With CCSD(T)//ωB97X-D3(BJ), we obtain for the gas-phase EI fragmentation pathway TeO2 + e⁻ → TeO + O⁺ + 2e⁻ (remark: not checked against measurements) a thermochemical threshold energy at 0 K of 17.41 eV.
With PBE0-D3(BJ)//ωB97X-D3(BJ), we obtain for the gas-phase dissociative electron attachment e⁻ + SiMeF2 → SiF2 + CH3⁻ (remark: not checked against measurements) a thermochemical threshold energy at 0 K of 2.02 eV.
With CCSD(T)//ωB97X-D3(BJ), we obtain for the polar dissociation of gaseous H2NCH2CH2NH2 under electron impact (positive ion: rearranged NH2CH2CH2⁺, negative ion: NH2⁻) (parent molecule: ethylenediamine) (remark: not checked against measurements) a thermochemical threshold energy at 0 K of 8.18 eV.
Calculations on the GeF3 + Cl⁻ channel of DEA to gaseous GeF3Cl with CCSD(T)//ωB97X-D3(BJ) (remark: not checked against measurements) yield a thermochemical threshold energy at 0 K of 0.56 eV.
Calculations on the CF2I + I⁻ channel of DEA to gaseous CF2I2 with CCSD(T)//ωB97X-D3(BJ) (remark: not checked against measurements) yield a thermochemical threshold energy at 0 K of -0.96 eV.
With r2SCAN-D4//ωB97X-D3(BJ), we obtain for H atom elimination from SnH2Br upon gas-phase electron capture to leave the SnHBr⁻ anion (remark: not checked against measurements) a thermochemical threshold energy at 0 K of 0.10 eV.
With r2SCAN-D4//ωB97X-D3(BJ), we obtain for the gas-phase dissociative ionization e⁻ + BMe(NMe2) → B(NMe2) + CH3⁺ + 2 e⁻ (remark: not checked against measurements) a thermochemical threshold energy at 0 K of 13.24 eV.
With ωB97M-V//ωB97X-D3(BJ), we obtain for the gas-phase dissociative electron attachment e⁻ + GeCl3(dmp) → GeCl3 + dmp⁻ (dmp: 3-dimethylaminopropyl) (remark: not checked against measurements) a thermochemical threshold energy at 0 K of 3.38 eV.
Calculations on the electron-induced heterolytic cleavage AlF2Br → AlF2⁺ + Br⁻ in the gas phase with PBE0-D3(BJ)//ωB97X-D3(BJ) (remark: not checked against measurements) yield a thermochemical threshold energy at 0 K of 9.71 eV.
Calculations on the ionizing electron–BCl(AsH3) collision in the gas phase that yields the BCl cation, a neutral AsH3 fragment and 2 free electrons with r2SCAN-D4//ωB97X-D3(BJ) (remark: not checked against measurements; the neutral has a lower form) yield a thermochemical threshold energy at 0 K of 9.62 eV.
With r2SCAN-D4//ωB97X-D3(BJ), we obtain for the gas-phase dissociative electron attachment e⁻ + SbH2(NEtMe) → SbH(NEtMe)⁻ + H (remark: not checked against measurements) a thermochemical threshold energy at 0 K of 1.47 eV.
With B2GP-PLYP-D3(BJ)//ωB97X-D3(BJ), we obtain for the ionizing electron–Rh(CO)(NO) collision in the gas phase that yields the Rh(NO) cation, a neutral CO fragment and 2 free electrons (remark: not checked against measurements) a thermochemical threshold energy at 0 K of 10.13 eV.
With ωB97M-V//ωB97X-D3(BJ), we obtain for O⁻ formation from gas-phase RhO by electron attachment with loss of atomic Rh (remark: not checked against measurements; a ground state's spin is unsure; an atom's spin-orbit lowering may be too small) a thermochemical threshold energy at 0 K of 2.58 eV.
With CCSD(T)//ωB97X-D3(BJ), we obtain for the Si(NH2)3⁺ + Cl + 2e⁻ channel in electron ionization of gaseous SiCl(NH2)3 (remark: not checked against measurements) a thermochemical threshold energy at 0 K of 10.47 eV.
Calculations on the electron-induced heterolytic cleavage MnBr(CO) → Mn(CO)⁺ + Br⁻ in the gas phase with CCSD(T)//ωB97X-D3(BJ) (remark: not checked against measurements; spin-contaminated) yield a thermochemical threshold energy at 0 K of 6.92 eV.
With CCSD(T)//ωB97X-D3(BJ), we obtain for the gas-phase ion-pair formation e⁻ + AlClI → AlI⁺ + Cl⁻ + e⁻ (remark: not checked against measurements) a thermochemical threshold energy at 0 K of 8.24 eV.
Calculations on H atom elimination from CH2SH upon gas-phase electron capture to leave the HSCH⁻ anion (parent molecule: sulfanylmethyl radical) with PBE0-D3(BJ)//ωB97X-D3(BJ) (remark: not checked against measurements) yield a thermochemical threshold energy at 0 K of 3.32 eV.
With r2SCAN-D4//ωB97X-D3(BJ), we obtain for the electron-induced heterolytic cleavage LaCl2I → LaCl2⁺ + I⁻ in the gas phase (remark: not checked against measurements) a thermochemical threshold energy at 0 K of 6.75 eV.
With ωB97M-V//ωB97X-D3(BJ), we obtain for dissociative electron ionisation of isolated AlH(NH2) (products: AlH, NH2⁺, 2 e⁻) (remark: not checked against measurements) a thermochemical threshold energy at 0 K of 14.03 eV.
Calculations on the gas-phase dissociative ionization e⁻ + SiCl(NCO) → Si(NCO)⁺ + Cl + 2 e⁻ with B2GP-PLYP-D3(BJ)//ωB97X-D3(BJ) (remark: not checked against measurements) yield a thermochemical threshold energy at 0 K of 11.25 eV.
With r2SCAN-D4//ωB97X-D3(BJ), we obtain for the gas-phase dissociative ionization e⁻ + Ta(allyl)Cl4 → TaCl4⁺ + allyl + 2 e⁻ (remark: not checked against measurements) a thermochemical threshold energy at 0 K of 8.76 eV.
Calculations on the gas-phase dissociative ionization e⁻ + Al(C5Me5)Me → AlMe⁺ + C5Me5 + 2 e⁻ with PBE0-D3(BJ)//ωB97X-D3(BJ) (remark: not checked against measurements) yield a thermochemical threshold energy at 0 K of 9.62 eV.
Calculations on the gas-phase dissociative electron attachment e⁻ + nPr → CH3CH2CH + H⁻ (parent molecule: propyl radical) with PBE0-D3(BJ)//ωB97X-D3(BJ) (remark: not checked against measurements; a ground state's spin is unsure) yield a thermochemical threshold energy at 0 K of 3.91 eV.
With PBE0-D3(BJ)//ωB97X-D3(BJ), we obtain for the gas-phase ion-pair formation e⁻ + MnI2 → MnI⁺ + I⁻ + e⁻ (remark: not checked against measurements) a thermochemical threshold energy at 0 K of 7.84 eV.
Calculations on the gas-phase dissociative ionization e⁻ + SOF2 → SOF + F⁺ + 2 e⁻ with r2SCAN-D4//ωB97X-D3(BJ) (remark: not checked against measurements) yield a thermochemical threshold energy at 0 K of 21.49 eV.
Calculations on the gas-phase DEA channel ZnH(SH) + e⁻ → ZnH⁻ + SH with B2GP-PLYP-D3(BJ)//ωB97X-D3(BJ) (remark: not checked against measurements) yield a thermochemical threshold energy at 0 K of 2.89 eV.
With ωB97M-V//ωB97X-D3(BJ), we obtain for the ionizing electron–AlH2(OH) collision in the gas phase that yields the AlH2 cation, a neutral OH fragment and 2 free electrons (remark: not checked against measurements) a thermochemical threshold energy at 0 K of 12.55 eV.
Calculations on the gas-phase ion-pair formation e⁻ + AsH2(OtBu) → AsH(OtBu)⁺ + H⁻ + e⁻ with ωB97M-V//ωB97X-D3(BJ) (remark: not checked against measurements) yield a thermochemical threshold energy at 0 K of 9.62 eV.
Calculations on the electron-induced heterolytic cleavage LaCl3(C2H4) → LaCl2(C2H4)⁺ + Cl⁻ in the gas phase with CCSD(T)//ωB97X-D3(BJ) (remark: not checked against measurements) yield a thermochemical threshold energy at 0 K of 7.38 eV.
Calculations on the gas-phase dissociative electron attachment e⁻ + GeMe2Br → GeMeBr + CH3⁻ with ωB97M-V//ωB97X-D3(BJ) (remark: not checked against measurements) yield a thermochemical threshold energy at 0 K of 1.62 eV.
Calculations on the gas-phase ion-pair formation e⁻ + GeMe3(OMe) → GeMe2(OMe)⁺ + CH3⁻ + e⁻ with PBE0-D3(BJ)//ωB97X-D3(BJ) (remark: not checked against measurements) yield a thermochemical threshold energy at 0 K of 9.70 eV.
Calculations on the gas-phase dissociative ionization e⁻ + Ru(allyl)2(CO)2 → Ru(allyl)2(CO)⁺ + CO + 2 e⁻ with PBE0-D3(BJ)//ωB97X-D3(BJ) (remark: not checked against measurements) yield a thermochemical threshold energy at 0 K of 8.54 eV.